First-principles data

a-InGaZnO (In:Ga:Zn = 1:3:2), Ga atom (neighbours O at 1.84, 1.87, 1.89 and 2.09 Å; H at 1.77 Å; nearest metal Zn at 2.93 Å; 1.77 Å from the defect) at interstitial H (charge -1; as H on metal; nearest metals Ga at 1.8 Å, In at 1.9 Å, Ga at 3.1 Å, Ga at 3.3 Å and Ga at 3.3 Å)
functional: HSE06 ΔSCF on r²SCAN geometries
remark: not checked against measurements; a learned potential made the glass; usually not the lowest form at this charge; includes a lasting rearrangement of the glass; without the cell's charged background, about 0.2 eV higher per unit of positive charge
core-level Ga 2p binding-energy shift (relative to its element's mean in the defect-free film): 0.05 eV

amorphous In-Ga-Zn oxide (In:Ga:Zn = 1:4:1), Ga atom (with a share of the trapped electrons; neighbours O at 1.85, 1.87 and 1.92 Å; nearest metal In at 2.67 Å; 1.46 Å from the defect) at an O vacancy holding one H (charge -1; as H on metal; the missing O was bonded to 1 In, 1 Ga and 1 Zn; nearest metals Ga at 1.5 Å, In at 1.8 Å, Zn at 2.3 Å, In at 3.4 Å and Ga at 3.6 Å)
functional: r²SCAN ΔSCF
remark: not checked against measurements; a learned potential made the glass; metals trap two of the electrons, and in HSE06 such forms are almost never as stable as charge +1; without the cell's charged background, about 0.2 eV higher per unit of positive charge
core-level Ga 2p binding-energy shift (relative to its element's mean in the defect-free film): -0.81 eV

GaN(0001)–Al₂O₃ interface structure, Ga atom (bonded to 1 O at 1.91 Å, 2 N at 1.92 to 1.93 Å and 1 F at 1.95 Å; bonded to the added F; 0.6 Å into the GaN from the interface at the Ga face (0001) of GaN) at an N vacancy with added F (charge 0; 0.4 Å into the GaN from the interface at the Ga face (0001) of GaN) in a stack
functional: HSE06 ΔSCF
remark: atoms' shifts narrowly missed their lab check; one small model of the interface; the glass has partly ordered
core-level Ga 2p binding-energy shift (relative to the same atom without the defect): 0.70 eV

amorphous In-Ga-Zn oxide (In:Ga:Zn = 2:1:3), Ga atom (neighbours O at 1.82, 1.86 and 1.90 Å; H at 1.55 Å; nearest metal Zn at 3.04 Å; 1.55 Å from the defect) at an O vacancy with one H 2.2 Å away (charge -1; as H on metal; the missing O was bonded to 1 Ga and 2 Zn; the metals nearest to the vacant site are In at 1.6 Å, In at 1.8 Å, Ga at 2.5 Å, Zn at 2.6 Å and Zn at 3.2 Å)
functional: LAK ΔSCF on r²SCAN geometries
remark: not checked against measurements; a learned potential made the glass; the structure isn't a minimum in HSE06; metals trap two of the electrons, and in HSE06 such forms are almost never as stable as charge +1; includes a lasting rearrangement of the glass; without the cell's charged background, about 0.2 eV higher per unit of positive charge
core-level Ga 2p binding-energy shift (relative to its element's mean in the defect-free film): -0.23 eV

amorphous oxide of Ga and Zn in the atomic ratio 1:2, Ga atom (neighbours O at 1.84, 1.86 and 1.91 Å; H at 1.58 Å; nearest metal Zn at 2.96 Å; 1.58 Å from the defect) at an O vacancy holding one H (charge +1; as H on metal; the missing O was bonded to 1 Ga and 3 Zn; nearest metals Ga at 1.7 Å, Zn at 2.2 Å, Zn at 2.3 Å, Zn at 2.6 Å and Zn at 3.4 Å)
functional: LAK ΔSCF on r²SCAN geometries
remark: not checked against measurements; a learned potential made the glass; without the cell's charged background, about 0.2 eV higher per unit of positive charge
core-level Ga 2p binding-energy shift (relative to its element's mean in the defect-free film): 0.05 eV

GaN(1-100)–SiO₂ interface structure, Ga atom (bonded to 1 O at 1.84 Å, 2 N at 2.00 to 2.03 Å and 1 Ga at 2.61 Å; 1.8 Å from the defect's centre; 0.8 Å into the GaN from the interface) at an N vacancy (charge -1; 0.6 Å into the GaN from the interface) in a stack
functional: r²SCAN ΔSCF on HSE06 geometries
remark: atoms' shifts narrowly missed their lab check; one small model of the interface
core-level Ga 2p binding-energy shift (relative to the mean line inside the GaN without the defect): -0.96 eV

amorphous Ga-Zn oxide (Ga:Zn = 2:1), Ga atom (with a share of the trapped electrons; neighbours O at 1.87, 1.92 and 1.98 Å; nearest metal Ga at 2.45 Å; 1.82 Å from the defect) at an O vacancy holding one H (charge -1; as H on metal; the missing O was bonded to 3 Ga; nearest metals Ga at 1.7 Å, Ga at 1.8 Å, Ga at 2.2 Å, Zn at 2.9 Å and Ga at 3.1 Å)
functional: LAK ΔSCF on r²SCAN geometries
remark: not checked against measurements; a learned potential made the glass; metals trap two of the electrons; without the cell's charged background, about 0.2 eV higher per unit of positive charge
core-level Ga 2p binding-energy shift (relative to its element's mean in the defect-free film): -0.19 eV

Al2SiO5 on GaN(0001), Ga atom (bonded to 3 N at 1.98 to 2.00 Å; 0.0 Å from the defect's centre; 0.8 Å into the GaN from the interface at the Ga face (0001) of GaN) at a Ga dangling bond (backed by three N) (charge 0; spin moment 1 μB; 0.8 Å into the GaN from the interface at the Ga face (0001) of GaN) in a stack
functional: PBEsol ΔSCF on HSE06 geometries
remark: atoms' shifts narrowly missed their lab check; one small model of the interface; the mean of any spin-split line
core-level Ga 2p binding-energy shift (relative to the same atom without the defect): 0.03 eV

a-InGaZnO (In:Ga:Zn = 1:2:1), Ga atom (with a share of the trapped electrons; neighbours O at 1.92, 1.92 and 1.99 Å; nearest metal In at 2.72 Å; 2.61 Å from the defect) at interstitial H (charge -1; as a hydroxyl; nearest metals Ga at 2.3 Å, Ga at 2.4 Å, In at 2.5 Å, Ga at 2.6 Å and In at 2.9 Å)
functional: LAK ΔSCF on r²SCAN geometries
remark: not checked against measurements; a learned potential made the glass; metals trap two of the electrons, and in HSE06 such forms are almost never as stable as charge +1; includes a lasting rearrangement of the glass; without the cell's charged background, about 0.2 eV higher per unit of positive charge
core-level Ga 2p binding-energy shift (relative to its element's mean in the defect-free film): -0.03 eV

cubic GaAs, complex formed by interstitial Li and a Ga-on-As antisite defect, charge -1, atom: Ga with 4 Ga at 2.34 to 2.41 Å and 1 Li at 2.43 Å, part of the defect
functional: PBEsol ΔSCF on r²SCAN geometries
remark: such values missed their lab check, which had only other elements; one k-point can split like atoms by about 0.3 eV
core-level Ga 2p binding-energy shift (relative to the perfect crystal): -1.59 eV

amorphous In-Ga oxide (In:Ga = 3:1), Ga atom (neighbours O at 1.85, 1.85 and 1.89 Å; H at 1.65 Å; nearest metal In at 3.33 Å; 1.65 Å from the defect) at an O vacancy with one H 3.7 Å away (charge -1; as H on metal; the missing O was bonded to 2 In and 1 Ga; the metals nearest to the vacant site are In at 2.0 Å, In at 2.0 Å, In at 3.4 Å, In at 3.4 Å and In at 3.5 Å)
functional: LAK ΔSCF on r²SCAN geometries
remark: not checked against measurements; a learned potential made the glass; metals trap two of the electrons, and in HSE06 such forms are almost never as stable as charge +1; without the cell's charged background, about 0.2 eV higher per unit of positive charge
core-level Ga 2p binding-energy shift (relative to its element's mean in the defect-free film): -0.01 eV

amorphous Ga-Zn oxide (Ga:Zn = 5:1), metal with a share of the trapped electrons at an O vacancy (charge 0)
functional: r²SCAN ΔSCF
remark: not checked against measurements; a learned potential made the glass; some sites include a lasting rearrangement of the glass
core-level Ga 2p binding-energy shift (relative to its element's mean in the defect-free film, mean over 60 sites where that is Ga): -0.38 eV
core-level Ga 2p binding-energy shift (relative to its element's mean in the defect-free film, lowest of 60 sites where that is Ga): -1.03 eV
core-level Ga 2p binding-energy shift (relative to its element's mean in the defect-free film, highest of 60 sites where that is Ga): 0.30 eV
scatter (1σ) of the core-level Ga 2p binding-energy shift (over 60 sites where that is Ga): 0.27 eV
core-level Ga 2p binding-energy shift (relative to its element's mean in the defect-free film, mean over the 50 sites where it's bonded to 3 O): -0.39 eV
core-level Ga 2p binding-energy shift (relative to its element's mean in the defect-free film, mean over the 10 sites where it's bonded to 4 O): -0.33 eV

pseudomorphic Al₀.₂₅Ga₀.₇₅N layer on a GaN(0001) substrate, Ga atom (bonded to 1 H at 1.83 Å and 4 N at 1.97 to 2.03 Å; bonded to the added H; 3.5 Å into the GaN from the interface at the Ga face (0001) of GaN) at interstitial H (charge -1; 2.9 Å into the GaN from the interface at the Ga face (0001) of GaN) in a stack
functional: HSE06 ΔSCF
remark: atoms' shifts narrowly missed their lab check; one small model of the interface; the alloy is an ordered stand-in
core-level Ga 2p binding-energy shift (relative to the mean line inside the GaN without the defect): -0.67 eV

amorphous oxide of Ga and Zn in the atomic ratio 1:1, Ga atom (neighbours O at 1.81, 1.83, 1.85 and 1.87 Å; nearest metal Zn at 3.17 Å; 2.56 Å from the defect) at interstitial H (charge +1; as a hydroxyl; nearest metals Ga at 2.4 Å, Zn at 2.5 Å, Ga at 2.6 Å, Zn at 3.1 Å and Zn at 3.1 Å)
functional: HSE06 ΔSCF on r²SCAN geometries
remark: not checked against measurements; a learned potential made the glass; includes a lasting rearrangement of the glass; without the cell's charged background, about 0.2 eV higher per unit of positive charge
core-level Ga 2p binding-energy shift (relative to its element's mean in the defect-free film): 0.22 eV

amorphous oxide of Ga and Zn in the atomic ratio 1:5, Ga atom (neighbours O at 1.81, 1.82 and 1.82 Å; H at 1.74 Å; nearest metal Ga at 3.03 Å; 1.74 Å from the defect) at an O vacancy holding one H (charge +1; as H on metal; the missing O was bonded to 2 Ga and 1 Zn; nearest metals Ga at 1.9 Å, Ga at 2.0 Å, Zn at 2.6 Å, Zn at 3.0 Å and Zn at 3.4 Å)
functional: HSE06 ΔSCF on r²SCAN geometries
remark: not checked against measurements; a learned potential made the glass; without the cell's charged background, about 0.2 eV higher per unit of positive charge
core-level Ga 2p binding-energy shift (relative to its element's mean in the defect-free film): 0.47 eV

Al2O3 on cation-terminated In0.5Ga0.5As(001), Ga atom (bonded to 1 O at 1.83 Å and 2 As at 2.40 to 2.49 Å; 0.0 Å from the defect's centre; 0.8 Å into the In0.5Ga0.5As from the interface) at a Ga dangling bond (backed by two As and one O) (charge +1; 0.8 Å into the In0.5Ga0.5As from the interface) in a stack
functional: PBEsol ΔSCF on HSE06 geometries
remark: atoms' shifts narrowly missed their lab check; one small model of the interface; the alloy is an ordered stand-in
core-level Ga 2p binding-energy shift (relative to the mean line inside the In0.5Ga0.5As without the defect): 0.88 eV
initial-state part of the Ga 2p shift (relative to the mean line inside the In0.5Ga0.5As without the defect): 0.69 eV
final-state (screening) part of the Ga 2p shift (relative to the mean line inside the In0.5Ga0.5As without the defect): 0.19 eV

amorphous oxide of In and Ga in the atomic ratio 2:1, Ga atom (neighbours O at 1.86, 1.86 and 1.88 Å; H at 1.56 Å; nearest metal Ga at 3.04 Å; 1.56 Å from the defect) at an O vacancy with one H 2.8 Å away (charge -1; as H on metal; the missing O was bonded to 2 In and 2 Ga; the metals nearest to the vacant site are In at 1.8 Å, Ga at 1.9 Å, In at 2.2 Å, Ga at 2.5 Å and Ga at 3.6 Å)
functional: LAK ΔSCF on r²SCAN geometries
remark: not checked against measurements; a learned potential made the glass; metals trap two of the electrons, and in HSE06 such forms are almost never as stable as charge +1; includes a lasting rearrangement of the glass; without the cell's charged background, about 0.2 eV higher per unit of positive charge
core-level Ga 2p binding-energy shift (relative to its element's mean in the defect-free film): -0.41 eV

amorphous oxide of In and Ga in the atomic ratio 1:5, Ga atom (neighbours O at 1.85, 1.85 and 1.85 Å; H at 1.59 Å; nearest metal Ga at 2.96 Å; 1.59 Å from the defect) at interstitial H (charge -1; as H on metal; nearest metals Ga at 1.6 Å, In at 2.3 Å, Ga at 3.0 Å, In at 3.1 Å and Ga at 3.2 Å)
functional: LAK ΔSCF on r²SCAN geometries
remark: not checked against measurements; a learned potential made the glass; usually not the lowest form at this charge; without the cell's charged background, about 0.2 eV higher per unit of positive charge
core-level Ga 2p binding-energy shift (relative to its element's mean in the defect-free film): -0.23 eV

a-InGaZnO (In:Ga:Zn = 3:2:1), random atom, defect-free
functional: LAK ΔSCF on r²SCAN geometries
remark: not checked against measurements; a learned potential made the glass
core-level Ga 2p binding-energy shift (relative to its element's mean in the defect-free film, mean over 16 sites): 0.05 eV
core-level Ga 2p binding-energy shift (relative to its element's mean in the defect-free film, lowest of 16 sites): -0.24 eV
core-level Ga 2p binding-energy shift (relative to its element's mean in the defect-free film, highest of 16 sites): 0.79 eV
scatter (1σ) of the core-level Ga 2p binding-energy shift (over 16 sites): 0.24 eV
core-level Ga 2p binding-energy shift (relative to its element's mean in the defect-free film, mean over the 13 sites where it's bonded to 4 O): 0.07 eV
core-level Ga 2p binding-energy shift (relative to its element's mean in the defect-free film, mean over the 3 sites where it's bonded to 5 O): -0.04 eV

a-InGaZnO (In:Ga:Zn = 10:1:1), Ga atom (neighbours O at 1.80, 1.83 and 1.87 Å; H at 1.64 Å; nearest metal Zn at 3.12 Å; 1.64 Å from the defect) at an O vacancy holding one H (charge +1; as H on metal; the missing O was bonded to 3 In and 1 Ga; nearest metals Ga at 1.9 Å, In at 2.3 Å, In at 2.5 Å, In at 2.8 Å and In at 3.5 Å)
functional: HSE06 ΔSCF on r²SCAN geometries
remark: not checked against measurements; a learned potential made the glass; without the cell's charged background, about 0.2 eV higher per unit of positive charge
core-level Ga 2p binding-energy shift (relative to its element's mean in the defect-free film): 0.32 eV

4H-SiC, complex formed by Ga on the Si site and a C-on-Si antisite defect, 4H polytype, charge -1, on the Si site with 4 C at 1.89 to 1.90 Å and the Si site with 4 C at 1.88 to 1.89 Å, atom: Ga with 4 C at 1.98 to 2.03 Å, part of the defect
functional: HSE06 ΔSCF on r²SCAN geometries
remark: such values missed their lab check, which had only other elements
core-level Ga 2p binding-energy shift (relative to Ga on Si's site at charge -1): -0.03 eV

a-InGaZnO (In:Ga:Zn = 2:3:1), Ga atom (neighbours O at 1.84, 1.89 and 1.90 Å; H at 1.62 Å; nearest metal Ga at 3.01 Å; 1.62 Å from the defect) at an O vacancy holding two H (charge +2; as one H on metal and a hydroxyl; the missing O was bonded to 1 In, 2 Ga and 1 Zn; nearest metals Ga at 1.8 Å, Ga at 2.3 Å, In at 2.4 Å, Zn at 2.8 Å and Ga at 3.4 Å)
functional: LAK ΔSCF on r²SCAN geometries
remark: not checked against measurements; a learned potential made the glass; without the cell's charged background, about 0.2 eV higher per unit of positive charge
core-level Ga 2p binding-energy shift (relative to its element's mean in the defect-free film): -0.01 eV

glassy Ga₂O₃, Ga atom (neighbours O at 1.81, 1.85, 1.91 and 1.92 Å; nearest metal Ga at 2.91 Å; 3.85 Å from the defect) at an O vacancy (charge +2; the missing O was bonded to 3 Ga; nearest metals Ga at 1.9 Å, Ga at 2.4 Å, Ga at 2.7 Å, Ga at 3.0 Å and Ga at 3.2 Å)
functional: LAK ΔSCF on r²SCAN geometries
remark: not checked against measurements; a learned potential made the glass; without the cell's charged background, about 0.2 eV higher per unit of positive charge
core-level Ga 2p binding-energy shift (relative to its element's mean in the defect-free film): 0.17 eV